Computed values

crystal, space group, system, method, result
Sn0.121Zr0.879Se2, "P-3m1, trigonal", randomly substituted solid solution, r2SCAN+rVV10, mean nearest neighbour distances (Sn–Se) 2.71 Å; mean nearest neighbour distances (Zr–Se) 2.69 Å
Gd0.25Er0.75VO4, "I41/amd, tetragonal", randomly substituted solid solution, DFT-r2SCAN, mean nearest neighbour distances (Gd–O) 2.39 Å; mean nearest neighbour distances (Er–O) 2.34 Å
Cu2Hg0.5Fe0.5GeS4, "I-42m, tetragonal", randomly substituted solid solution, DFT-r2SCAN, mean nearest neighbour distances (Hg–S) 2.55 Å; mean nearest neighbour distances (Fe–S) 2.33 Å
Gd0.25Y0.75NbO4, "C2/c, monoclinic", randomly substituted solid solution, DFT-r2SCAN, mean nearest neighbour distances (Gd–O) 2.39 Å; mean nearest neighbour distances (Y–O) 2.36 Å